Simulation summary

LAK on r2SCAN geometries predicts that an In atom (neighbours O at 2.05, 2.05 and 2.13 Å; nearest metal Zn at 3.32 Å; 1.98 Å from the defect) with the most spin in its sphere at an O vacancy (charge +1; the missing O was bonded to 2 In and 2 Zn; nearest metals In at 2.0 Å, Zn at 2.1 Å, In at 2.2 Å, Zn at 2.6 Å and Ga at 3.6 Å) in non-crystalline In–Ga–Zn oxide with [In]:[Ga]:[Zn] = 5:1:6 (remark: a learned potential made the glass; this form is never the stable one in HSE06) has a s-orbital spin population in the atom's PAW sphere of 0.139 electrons, a n$_p$↑ − n$_p$↓ within the atomic PAW sphere of 0.116 electrons and an atomic d spin population ρ$_d$ within the PAW radius of -0.007 electrons.

HSE06 on r2SCAN geometries predicts that a Ga atom (neighbours O at 1.83, 1.84, 1.85 and 1.89 Å; nearest metal Zn at 2.98 Å; 4.67 Å from the defect) at an O vacancy (charge +1; the missing O was bonded to 1 Ga and 2 Zn; nearest metals Ga at 1.7 Å, Zn at 2.0 Å, Zn at 2.1 Å, Zn at 2.9 Å and Zn at 3.8 Å) in a-Ga-Zn-O (cation ratio Ga:Zn = 1:1) (remark: a learned potential made the glass; this form is never the stable one in HSE06) has a s-orbital spin population in the atom's PAW sphere of 0.002 electrons, a n$_p$↑ − n$_p$↓ within the atomic PAW sphere of 0.002 electrons and an atomic d spin population ρ$_d$ within the PAW radius of 0.001 electrons.

DFT (r2SCAN) predicts that an In atom (neighbours O at 2.13, 2.14 and 2.15 Å; nearest metal Zn at 2.84 Å; 4.09 Å from the defect) with the most spin in its sphere at an O vacancy holding one H (charge 0; as H on metal; the missing O was bonded to 4 Zn; nearest metals Zn at 1.7 Å, Zn at 1.8 Å, Zn at 2.3 Å, Zn at 3.2 Å and Zn at 3.4 Å) in amorphous In-Zn oxide (In:Zn = 1:2) (remark: a learned potential made the glass; this form is never the stable one in HSE06) has a s-orbital spin population in the atom's PAW sphere of 0.167 electrons, a n$_p$↑ − n$_p$↓ within the atomic PAW sphere of 0.089 electrons and an atomic d spin population ρ$_d$ within the PAW radius of -0.004 electrons.

DFT (r2SCAN) gives an H atom (nearest O at 0.989 and 2.92 Å; its O has Ga at 1.90 Å (which has 5 O), Ga at 1.96 Å (4 O)) at an O vacancy holding two H (charge +1; as one H on metal and a hydroxyl; the missing O was bonded to 3 Ga; nearest metals Ga at 1.8 Å, Ga at 1.9 Å, Ga at 2.3 Å, Zn at 2.8 Å and Ga at 3.0 Å) in a-Ga-Zn-O (cation ratio Ga:Zn = 5:1) (remark: a learned potential made the glass; this form is never the stable one in HSE06) a s-orbital spin population in the atom's PAW sphere of -0.002 electrons.

HSE06 on r2SCAN geometries gives an In atom (neighbours O at 2.11, 2.12, 2.15 and 2.21 Å; nearest metal Ga at 3.24 Å; 2.31 Å from the defect) with the most spin in its sphere at an O vacancy (charge +1; the missing O was bonded to 3 In and 1 Zn; nearest metals In at 2.3 Å, Zn at 2.5 Å, In at 2.5 Å, In at 2.6 Å and In at 3.0 Å) in amorphous In-Ga-Zn oxide (In:Ga:Zn = 1:3:6) (remark: a learned potential made the glass; it may ionize in a larger cell; this form is never the stable one in HSE06) a s-orbital spin population in the atom's PAW sphere of 0.116 electrons, a n$_p$↑ − n$_p$↓ within the atomic PAW sphere of 0.034 electrons and an atomic d spin population ρ$_d$ within the PAW radius of 0.009 electrons.

DFT (r2SCAN) gives an In atom (neighbours O at 2.07, 2.07, 2.08, 2.17 and 2.38 Å; nearest metal In at 3.20 Å; 3.88 Å from the defect) at interstitial H (charge 0; as H on metal; nearest metals Zn at 1.7 Å, Zn at 2.0 Å, Ga at 2.7 Å, Zn at 2.9 Å and In at 3.2 Å) in amorphous InGaZnO$_4$ (a-InGaZnO$_4$) (remark: a learned potential made the glass; this form is never the stable one in HSE06) a s-orbital spin population in the atom's PAW sphere of -0.001 electrons, a n$_p$↑ − n$_p$↓ within the atomic PAW sphere of -0.001 electrons and an atomic d spin population ρ$_d$ within the PAW radius of 0.000 electrons.

HSE06 on r2SCAN geometries gives a Zn atom (neighbours O at 1.93, 1.95 and 2.06 Å; H at 1.71 Å; nearest metal Zn at 2.82 Å; 1.71 Å from the defect) at an O vacancy holding two H (charge +1; as two H on metals; the missing O was bonded to 2 In and 1 Zn; nearest metals Zn at 1.8 Å, In at 2.1 Å, In at 2.2 Å, In at 3.2 Å and In at 3.4 Å) in a-In-Zn-O (cation ratio In:Zn = 1:1) (remark: a learned potential made the glass; the structure isn't a minimum in HSE06; this form is never the stable one in HSE06) a s-orbital spin population in the atom's PAW sphere of 0.000 electrons, a n$_p$↑ − n$_p$↓ within the atomic PAW sphere of 0.026 electrons and an atomic d spin population ρ$_d$ within the PAW radius of 0.045 electrons.

LAK on r2SCAN geometries gives an O atom (neighbours Ga at 1.84 Å (which has 4 O), Ga at 1.87 Å (4 O), Ga at 2.13 Å (4 O); 4.8 Å from the defect) at an O vacancy holding one H (charge 0; as H on metal; the missing O was bonded to 3 Ga; nearest metals Ga at 1.5 Å, Ga at 2.0 Å, Ga at 2.7 Å, Zn at 2.8 Å and Zn at 3.4 Å) in amorphous Ga-Zn oxide (Ga:Zn = 2:1) (remark: a learned potential made the glass; this form is never the stable one in HSE06) a s-orbital spin population in the atom's PAW sphere of 0.016 electrons and a n$_p$↑ − n$_p$↓ within the atomic PAW sphere of 0.065 electrons.

HSE06 on r2SCAN geometries predicts that an O atom (neighbours Zn at 1.97 Å (which has 4 O), Zn at 1.99 Å (4 O), In at 2.16 Å (6 O), In at 2.24 Å (6 O); H at 2.16 Å; 2.16 Å from the defect) at interstitial H (charge 0; as H on metal; nearest metals Zn at 1.8 Å, Ga at 2.6 Å, Zn at 2.8 Å, In at 2.8 Å and In at 3.1 Å) in non-crystalline In–Ga–Zn oxide with [In]:[Ga]:[Zn] = 4:2:3 (remark: a learned potential made the glass; the structure isn't a minimum in HSE06; this form is never the stable one in HSE06) has a s-orbital spin population in the atom's PAW sphere of 0.009 electrons and a n$_p$↑ − n$_p$↓ within the atomic PAW sphere of 0.128 electrons.

LAK on r2SCAN geometries predicts that a Zn atom (neighbours O at 2.02, 2.06, 2.09, 2.17 and 2.19 Å; H at 1.92 Å; nearest metal Ga at 2.84 Å; 1.92 Å from the defect) at interstitial H (charge 0; as H on metal; nearest metals Zn at 1.9 Å, In at 2.0 Å, Ga at 2.6 Å, In at 2.9 Å and Zn at 3.0 Å) in non-crystalline In–Ga–Zn oxide with [In]:[Ga]:[Zn] = 3:1:2 (remark: a learned potential made the glass; the structure isn't a minimum in HSE06; this form is never the stable one in HSE06) has a s-orbital spin population in the atom's PAW sphere of -0.008 electrons, a n$_p$↑ − n$_p$↓ within the atomic PAW sphere of -0.006 electrons and an atomic d spin population ρ$_d$ within the PAW radius of 0.058 electrons.

HSE06 on r2SCAN geometries predicts that an In atom (neighbours O at 2.11, 2.15, 2.16, 2.17 and 2.20 Å; nearest metal Ga at 3.22 Å; 6.38 Å from the defect) at an O vacancy holding one H (charge 0; as H on metal; the missing O was bonded to 2 In, 1 Ga and 1 Zn; nearest metals Zn at 2.0 Å, In at 2.3 Å, In at 2.3 Å, Ga at 2.3 Å and Ga at 3.3 Å) in non-crystalline In–Ga–Zn oxide with [In]:[Ga]:[Zn] = 4:1:1 (remark: a learned potential made the glass; it may ionize in a larger cell; this form is never the stable one in HSE06) has a s-orbital spin population in the atom's PAW sphere of 0.005 electrons, a n$_p$↑ − n$_p$↓ within the atomic PAW sphere of 0.002 electrons and an atomic d spin population ρ$_d$ within the PAW radius of 0.001 electrons.

HSE06 on r2SCAN geometries predicts that an O atom (neighbours In at 2.16 Å (which has 5 O), In at 2.19 Å (5 O), In at 2.19 Å (3 O), In at 2.29 Å (5 O); 3.61 Å from the defect) at an O vacancy holding one H (charge 0; as H on metal; the missing O was bonded to 3 In; nearest metals In at 2.1 Å, In at 2.5 Å, In at 2.5 Å, In at 3.3 Å and In at 3.6 Å) in amorphous In$_2$O$_3$ (a-In$_2$O$_3$) (remark: a learned potential made the glass; it may ionize in a larger cell; this form is never the stable one in HSE06) has a s-orbital spin population in the atom's PAW sphere of 0.007 electrons and a n$_p$↑ − n$_p$↓ within the atomic PAW sphere of 0.042 electrons.

DFT (r2SCAN) gives a Ga atom (neighbours O at 1.88, 1.94, 2.08 and 2.31 Å; nearest metal Ga at 2.99 Å; 1.89 Å from the defect) with the most spin in its sphere at an O vacancy (charge +1; the missing O was bonded to 3 Ga; nearest metals Ga at 1.9 Å, Ga at 2.3 Å, Ga at 2.9 Å, Ga at 3.2 Å and Ga at 3.5 Å) in amorphous Ga2O3 (remark: a learned potential made the glass; this form is never the stable one in HSE06) a s-orbital spin population in the atom's PAW sphere of 0.206 electrons, a n$_p$↑ − n$_p$↓ within the atomic PAW sphere of 0.127 electrons and an atomic d spin population ρ$_d$ within the PAW radius of 0.000 electrons.

HSE06 on r2SCAN geometries gives a Ga atom (neighbours O at 1.93, 1.94, 1.97, 1.97 and 1.98 Å; nearest metal Ga at 2.84 Å; 2.22 Å from the defect) at interstitial H (charge 0; as unbonded H; nearest metals Ga at 2.2 Å, Ga at 2.9 Å, Ga at 3.0 Å, Ga at 3.1 Å and Ga at 3.1 Å) in a-In-Ga-O (cation ratio In:Ga = 1:5) (remark: a learned potential made the glass; this form is never the stable one in HSE06) a s-orbital spin population in the atom's PAW sphere of -0.005 electrons, a n$_p$↑ − n$_p$↓ within the atomic PAW sphere of 0.003 electrons and an atomic d spin population ρ$_d$ within the PAW radius of 0.012 electrons.

HSE06 on r2SCAN geometries gives an In atom (neighbours O at 2.09, 2.09, 2.12, 2.20 and 2.47 Å; nearest metal Ga at 3.07 Å; 2.7 Å from the defect) at an O vacancy (charge +1; the missing O was bonded to 3 In and 1 Ga; nearest metals In at 1.6 Å, Ga at 2.0 Å, In at 2.5 Å, In at 2.7 Å and Zn at 3.3 Å) in non-crystalline In–Ga–Zn oxide with [In]:[Ga]:[Zn] = 3:2:1 (remark: a learned potential made the glass; it may ionize in a larger cell; this form is never the stable one in HSE06) a s-orbital spin population in the atom's PAW sphere of 0.008 electrons, a n$_p$↑ − n$_p$↓ within the atomic PAW sphere of 0.001 electrons and an atomic d spin population ρ$_d$ within the PAW radius of 0.000 electrons.

DFT (r2SCAN) predicts that an O atom (neighbours Ga at 1.81 Å (which has 4 O), Zn at 1.91 Å (3 O), Zn at 1.95 Å (4 O); 5.72 Å from the defect) at an O vacancy holding one H (charge 0; as H on metal; the missing O was bonded to 4 Zn; nearest metals Zn at 1.8 Å, Zn at 1.8 Å, Zn at 2.2 Å, Zn at 2.7 Å and Zn at 3.3 Å) in a-Ga-Zn-O (cation ratio Ga:Zn = 1:5) (remark: a learned potential made the glass; it may ionize in a larger cell; this form is never the stable one in HSE06) has a s-orbital spin population in the atom's PAW sphere of 0.002 electrons and a n$_p$↑ − n$_p$↓ within the atomic PAW sphere of 0.038 electrons.